DFT results

Crystal, System, Method, Height of Cl above the clean surface's top atoms [Å], Distance from Cl to the nearest Si [Å], Bader charge of Cl [e]
chlorine atom adsorbed on the Ni/Si termination of NiSi(010), "axes b < a < c, 1.7 Cl atoms/nm², most stable site", rev-vdW-DF2, 2.03, 2.12, -0.73